DFT results

At the r2SCAN-D4/SMD//B3LYP-D4 level, the oxidative attack of aqueous H₂O₂, together with NH₃, on the Ge–Si bond of the SiGe model cluster GeH₂(OH)-SiH₃ (3 further explicit waters, etchant at 1 mol/L, its parts already together, multistep oxidation) (remark: this method missed its lab check) shows a ΔG of the reactant complex vs. separated reactants (25 °C) of 18.7 kJ mol⁻¹, a G_rel of the 1st TS (forming Si–O bond, 25 °C, zero at separated reactants) of 44.7 kJ mol⁻¹, an intermediate Gibbs free energy w.r.t. reactants at infinite separation (unbroken bond, 25 °C) of 34.8 kJ mol⁻¹, a Gibbs energy of the second transition state relative to the separated reactants (Ge-O forms, Ge-Si breaks, O-O breaks and 2 H transfers, 25 °C) of 30.8 kJ/mol and a Gibbs free energy change from the separated reactants to the product complex at 25 °C of -426.9 kJ mol⁻¹.
According to PBEsol ΔSCF on r2SCAN+rVV10 geometries, an F atom (bonded to Al of the surface) of reacted SF4 (split into F3S (on O) and F (on Al)) on clean α-Al₂O₃(0001) (coverage 0.73 per nm²) (remark: its lab check passed, but had no case like this; other products may be lower) has a F 1s core-level binding energy (CLBE, from the surface's pre-adsorption vacuum level, aligned to one measured peak) of 689.53 eV.
At the r2SCAN+rVV10 level, the band of the antisymmetric Ir-N stretch of NH2 bonded to two Ir (2 modes per cell) at the reacting site after the step N2H4 → NH2* + NH2* (N2H4 dissociates at its N-N bond) on clean Ir(111) (1.0 nm² cell) (remark: such values missed their lab check in r2SCAN+rVV10; the product may have lower forms) shows a harmonic wavenumber of the lowest mode in the band of 386 cm-1 and a position of the band's highest-lying mode in the harmonic approximation of 398 cm-1.
At the HSE06 level, an N vacancy near the interface of Al₀.₅Ga₀.₅N strained in-plane to the GaN(0001) lattice (4.2 Å into the GaN from interface 1, the Ga face, (0001), of GaN against Al0.5Ga0.5N, at a site bonded to 4 Ga) (remark: one site in one model; this method missed its lab check) shows a position of the vertical 0 → -1 level above the top of the valence band of GaN of 3.88 eV, a relaxation energy after the vertical transition from charge 0 to -1 of 0.71 eV, a position of the vertical -1 → 0 level above the top of the valence band of GaN of 2.40 eV, a relaxation energy after the vertical transition from charge -1 to 0 of 0.76 eV and a mass-weighted displacement ΔQ between charge states 0 and -1 of 3.0 amu^½ Å.
At the r²SCAN level, a Ga atom (bonded to 4 O; 3.72 Å from the defect) at an O vacancy with one H 2.7 Å away (charge -1; as H on metal; the missing O was bonded to 1 Ga and 2 Zn; the metals nearest to the vacant site are Ga at 1.4 Å, Zn at 1.8 Å, Ga at 2.9 Å, Zn at 3.4 Å and Ga at 3.7 Å) in amorphous InGaZnO4 of low density (5.53 g/cm³) (remark: such values missed their lab check; a learned potential made the glass; metals trap two of the electrons, and in HSE06 such forms are almost never as stable as charge +1) shows a ⁷¹Ga QCC (C_Q) of -13.8 MHz and an EFG asymmetry parameter η of 0.47.
At the optB88-vdW//rev-vdW-DF2 level, the reaction CuCl* + H* → Cu* + HCl* on Al/Cu-terminated θ-CuAl2(101) (remark: this method puts whole depositions too far uphill) shows a reaction energy for separately adsorbed reactants and products of 1.39 eV.
At the ωB97M-V/SMD//B3LYP-D4 with 12 explicit outer waters level, [Au(C₃H₂O₄)₂]⁻ dissolved in water (square planar, singlet, ligand bound by 4 carboxyl O; ligand, in any protonation state: malonate) shows a total outer-water charge (IAO) of -0.37 e.
According to B3LYP-D4/C-PCM, the third transition state in the aqueous cleavage of the Si-O bond of Si(OH)F2-OH by F⁻ (3 further explicit waters, etchant at 1 mol/L, associative path; at this point: Si-O breaks and H transfer) has an interatomic distance r(Si-O) for the bond to the departing group of 1.977 Å and a magnitude of the unstable-mode frequency of 677 cm-1.
According to RPBE//rev-vdW-DF2, the reaction MoCp2Cl2* → MoCp2Cl* + Cl* on Mo(110) precovered with 24.0 B per nm² (1.75 nm² cell) (remark: the search may have missed a lower arrangement of the layer) has an activation barrier relative to the adsorbed reactant of 0.10 eV and a transition-state energy referenced to the vapor-phase reactant of -0.56 eV.
At the r2SCAN ΔSCF on r2SCAN+rVV10 geometries level, a surface O atom (bonded to Si, and to Zn of the adsorbate; 0.4 Å below the adsorbate-free surface's top heavy atom) beside the adsorbed product of the step O-ZnCl* + Sb(SiMe3)3 → O-Zn(Sb(SiMe3)2)* + SiMe3Cl (earlier: ZnCl2 binds at O-H and loses Cl as HCl) on silanol-terminated SiO₂ (α-cristobalite, (101) face) with 4.9 single ≡Si–OH sites per nm² (coverage 0.61 per nm²) (remark: its lab check passed, but had no case like this; the product may have lower forms; less sure, as electrons probably drifted into a level that the hole pulls down) shows an O 1s core-level binding energy (CLBE, from the surface's pre-adsorption vacuum level, aligned to one measured peak) of 536.25 eV, an O 1s binding energy shift relative to the substrate peak of -1.73 eV and a final-state contribution to the O 1s core-level shift relative to the substrate peak of -0.77 eV.
At the HSE06 level, the calcium-phosphorus pair (CaGa–PN) in wurtzite GaN (net spin 1 μB at charge 0 and 0 μB at charge -1) (remark: the pair isn't bound at some charges; from an extrapolated curve; such barriers missed their lab check, and real ones can be far lower) shows a classical activation energy for hole capture at charge -1, from the CC diagram of 0.20 eV.
According to PBEsol on r2SCAN geometries, the recoil ejection of SiCl from the surface of Si₀.₅Ge₀.₅(100)-(2×1) with one H on each dimer atom, then H replaced by Cl at 0.8 per nm² (kick along the outward normal to the group SiCl as a whole, which has 3 Si-Ge bonds to the surface and whose Si lies 1.94 Å below the highest atom, 1.22 nm² cell at 0 K) (remark: not checked against measurements) has a frozen-fragment dissociation energy for loss of neutral SiCl of 5.80 eV.